First-principles data

Formula & Space group & System & Theory & Remark & Result \\
\hline
Co3Ge & Pm-3m & - & LDA & doubtful & volume 10.5 Å³/atom \\
Ta$_{2}$V$_{2}$CrRh & P$\bar{1}$, no. 2 & - & PET-OMat-S (machine-learned potential) & - & bulk modulus 208 GPa \\
PbZn3Se3Te & Pmm2 & on the lattice of PbCd3Se3Te & r²SCANh & - & calculated band gap 1.91 eV \\
Zr$_{3}$Co$_{8}$In & P3m1, no. 156 & NM calculation & GGA-PBEsol & - & calculated band gap 0.00 eV \\
La$_{3}$Pd$_{2}$Ni$_{2}$Zn$_{4}$ & Immm, no. 71 & - & GGA-PBE & - & net magnetic moment 0.00 μB/atom \\
RbKLu$_{2}$P$_{2}$O & I4mm, no. 107 & - & GGA-PBEsol & - & calculated band gap 0.00 eV \\
C$_{2}$H$_{12}$F$_{6}$N$_{6}$Ti & C2/m, no. 12 & - & r²SCAN-L & doubtful & hole mass (harmonic mean over directions) 2.497 m_e \\
AlInCr2O8 & P-3m1 & - & r²SCAN & - & formation energy -1.96 eV/atom \\